DFT results

| compound | space group | theory | result |
|---|---|---|---|
| CsScGeS4 | P21/m | r2SCAN+rVV10 | cesium electric field gradient (Vzz) 6.04 ×10²¹ V/m²; EFG asymmetry (Cs) 0.77; magnitude of the Cs quadrupole coupling constant 0.501 MHz; highest nuclear quadrupole resonance frequency of cesium 0.101 MHz; scandium electric field gradient (Vzz) -3.46 ×10²¹ V/m²; EFG asymmetry (Sc) 0.59 |
| ScPSe | Pnma | r²SCAN | scandium electric field gradient (Vzz) -0.55 ×10²¹ V/m²; EFG asymmetry (Sc) 0.76; magnitude of the Sc quadrupole coupling constant 2.92 MHz; highest nuclear quadrupole resonance frequency of scandium 0.587 MHz; phosphorus electric field gradient (Vzz) -10.2 ×10²¹ V/m²; EFG asymmetry (P) 0.56 |
| Co1 La1 Sb2 | I4/mmm | r²SCAN | lanthanum electric field gradient (Vzz) -1.50 ×10²¹ V/m²; EFG asymmetry (La) 0.38; magnitude of the La quadrupole coupling constant 7.48 MHz; highest nuclear quadrupole resonance frequency of lanthanum 1.58 MHz; cobalt electric field gradient (Vzz) -2.26 ×10²¹ V/m²; EFG asymmetry (Co) 0.81 |
| F6 Hf1 Sn1 | P2/c | r2SCAN+rVV10 | hafnium electric field gradient (Vzz) -12.8 ×10²¹ V/m²; EFG asymmetry (Hf) 0.15; magnitude of the Hf quadrupole coupling constant 1046 MHz; highest nuclear quadrupole resonance frequency of hafnium 224 MHz; tin electric field gradient (Vzz) -11.5 ×10²¹ V/m²; EFG asymmetry (Sn) 0.26 |
| Ba2 Ca1 Cu2 Hg1 O6 | P4/mmm | r2SCAN+U | barium electric field gradient (Vzz) 4.92 ×10²¹ V/m²; EFG asymmetry (Ba) 0.00; magnitude of the Ba quadrupole coupling constant 28.1 MHz; highest nuclear quadrupole resonance frequency of barium 14.0 MHz; calcium electric field gradient (Vzz) -1.12 ×10²¹ V/m²; EFG asymmetry (Ca) 0.00 |
| Br1 Cl1 O1 Rb4 | Cmcm | r2SCAN+rVV10 | oxygen electric field gradient (Vzz) 1.37 ×10²¹ V/m²; EFG asymmetry (O) 0.01; magnitude of the O quadrupole coupling constant 0.848 MHz; highest nuclear quadrupole resonance frequency of oxygen 0.254 MHz; bromine electric field gradient (Vzz) -3.00 ×10²¹ V/m²; EFG asymmetry (Br) 0.16 |
| Ba3 O9 Sc1 Ta2 | P-3m1 | r²SCAN | scandium electric field gradient (Vzz) -0.33 ×10²¹ V/m²; EFG asymmetry (Sc) 0.00; magnitude of the Sc quadrupole coupling constant 1.75 MHz; highest nuclear quadrupole resonance frequency of scandium 0.375 MHz; tantalum electric field gradient (Vzz) 1.10 ×10²¹ V/m²; EFG asymmetry (Ta) 0.00 |
| double perovskite Sr2GdRuO6 | - | r²SCAN | strontium electric field gradient (Vzz) -4.45 ×10²¹ V/m²; EFG asymmetry (Sr) 0.43; magnitude of the Sr quadrupole coupling constant 32.8 MHz; highest nuclear quadrupole resonance frequency of strontium 5.38 MHz; gadolinium electric field gradient (Vzz) 2.17 ×10²¹ V/m²; EFG asymmetry (Gd) 0.50 |
| BaSmFe2O5 | P4/mmm | r2SCAN+U | barium electric field gradient (Vzz) 8.46 ×10²¹ V/m²; EFG asymmetry (Ba) 0.00; magnitude of the Ba quadrupole coupling constant 48.3 MHz; highest nuclear quadrupole resonance frequency of barium 24.1 MHz; iron electric field gradient (Vzz) -1.06 ×10²¹ V/m²; EFG asymmetry (Fe) 0.00 |
| Ca2 Ga1 In1 O5 | Cmc21 | r²SCAN | indium electric field gradient (Vzz) 5.88 ×10²¹ V/m²; EFG asymmetry (In) 0.53; magnitude of the In quadrupole coupling constant 110 MHz; highest nuclear quadrupole resonance frequency of indium 17.9 MHz; gallium electric field gradient (Vzz) -4.71 ×10²¹ V/m²; EFG asymmetry (Ga) 0.75 |
| Cs1 Fe1 O8 S2 | P-3 | r2SCAN+U | sulfur electric field gradient (Vzz) -2.85 ×10²¹ V/m²; EFG asymmetry (S) 0.00; magnitude of the S quadrupole coupling constant 4.79 MHz; highest nuclear quadrupole resonance frequency of sulfur 2.39 MHz |
| B2 Ga1 Hf2 Ru5 | P4/mbm | r²SCAN | hafnium electric field gradient (Vzz) -10.5 ×10²¹ V/m²; EFG asymmetry (Hf) 0.30; magnitude of the Hf quadrupole coupling constant 853 MHz; highest nuclear quadrupole resonance frequency of hafnium 181 MHz; gallium electric field gradient (Vzz) 3.26 ×10²¹ V/m²; EFG asymmetry (Ga) 0.00 |
| B2 Co1 Ru5 Sc2 | P4/mbm | r²SCAN | scandium electric field gradient (Vzz) 2.30 ×10²¹ V/m²; EFG asymmetry (Sc) 0.94; magnitude of the Sc quadrupole coupling constant 12.2 MHz; highest nuclear quadrupole resonance frequency of scandium 2.37 MHz; cobalt electric field gradient (Vzz) 0.83 ×10²¹ V/m²; EFG asymmetry (Co) 0.00 |
| Ir1 Pd1 Ti1 | Cmcm | r²SCAN | titanium electric field gradient (Vzz) 1.36 ×10²¹ V/m²; EFG asymmetry (Ti) 0.63; magnitude of the Ti quadrupole coupling constant 8.14 MHz; highest nuclear quadrupole resonance frequency of titanium 1.67 MHz; palladium electric field gradient (Vzz) 2.67 ×10²¹ V/m²; EFG asymmetry (Pd) 0.65 |
| La5AsTe5 | C2/m | r2SCAN+rVV10 | arsenic electric field gradient (Vzz) 3.66 ×10²¹ V/m²; EFG asymmetry (As) 0.09; magnitude of the As quadrupole coupling constant 27.5 MHz; highest nuclear quadrupole resonance frequency of arsenic 13.8 MHz |
| Al2 Br8 Cs1 Na1 | R-3 | r2SCAN+rVV10 | cesium electric field gradient (Vzz) -0.66 ×10²¹ V/m²; EFG asymmetry (Cs) 0.00; magnitude of the Cs quadrupole coupling constant 0.055 MHz; highest nuclear quadrupole resonance frequency of cesium 0.012 MHz; sodium electric field gradient (Vzz) -0.068 ×10²¹ V/m²; EFG asymmetry (Na) 0.00 |
| InSI | P21/c | r2SCAN+rVV10 | indium electric field gradient (Vzz) -8.97 ×10²¹ V/m²; EFG asymmetry (In) 0.76; magnitude of the In quadrupole coupling constant 167 MHz; highest nuclear quadrupole resonance frequency of indium 26.5 MHz; sulfur electric field gradient (Vzz) -8.11 ×10²¹ V/m²; EFG asymmetry (S) 0.52 |
| KNa5Bi2 | P3m1 | r2SCAN+rVV10 | potassium electric field gradient (Vzz) -0.94 ×10²¹ V/m²; EFG asymmetry (K) 0.00; magnitude of the K quadrupole coupling constant 1.37 MHz; highest nuclear quadrupole resonance frequency of potassium 0.683 MHz |
| Ca1 Co1 N3 | C2/m | r²SCAN | calcium electric field gradient (Vzz) -1.49 ×10²¹ V/m²; EFG asymmetry (Ca) 0.66; magnitude of the Ca quadrupole coupling constant 1.47 MHz; highest nuclear quadrupole resonance frequency of calcium 0.301 MHz; cobalt electric field gradient (Vzz) -9.09 ×10²¹ V/m²; EFG asymmetry (Co) 0.52 |
| In1 Na4 O8 Tl3 | R-3m | r²SCAN | thallium electric field gradient (Vzz) 8.78 ×10²¹ V/m²; EFG asymmetry (Tl) 0.33; indium electric field gradient (Vzz) 3.19 ×10²¹ V/m²; EFG asymmetry (In) 0.00; magnitude of the In quadrupole coupling constant 59.5 MHz; highest nuclear quadrupole resonance frequency of indium 9.92 MHz |
| Ti1 V1 Zn6 | P-6m2 | r²SCAN | titanium electric field gradient (Vzz) 3.08 ×10²¹ V/m²; EFG asymmetry (Ti) 0.09; magnitude of the Ti quadrupole coupling constant 18.4 MHz; highest nuclear quadrupole resonance frequency of titanium 3.93 MHz; vanadium electric field gradient (Vzz) 0.48 ×10²¹ V/m²; EFG asymmetry (V) 0.03 |
| Ga2 S1 Te3 Zn1 | P1 | r2SCAN+rVV10 | zinc electric field gradient (Vzz) 1.19 ×10²¹ V/m²; EFG asymmetry (Zn) 0.99; magnitude of the Zn quadrupole coupling constant 3.52 MHz; highest nuclear quadrupole resonance frequency of zinc 0.933 MHz; sulfur electric field gradient (Vzz) -10.1 ×10²¹ V/m²; EFG asymmetry (S) 0.48 |
| Al1 Ir4 La2 Si3 | P-4m2 | r²SCAN | lanthanum electric field gradient (Vzz) 6.24 ×10²¹ V/m²; EFG asymmetry (La) 0.27; magnitude of the La quadrupole coupling constant 31.1 MHz; highest nuclear quadrupole resonance frequency of lanthanum 6.61 MHz; aluminum electric field gradient (Vzz) -0.82 ×10²¹ V/m²; EFG asymmetry (Al) 0.00 |
| B1 In1 Y3 | Pm-3m | r²SCAN | yttrium electric field gradient (Vzz) -19.5 ×10²¹ V/m²; EFG asymmetry (Y) 0.00; indium electric field gradient (Vzz) 0.00 ×10²¹ V/m²; boron electric field gradient (Vzz) 0.00 ×10²¹ V/m² |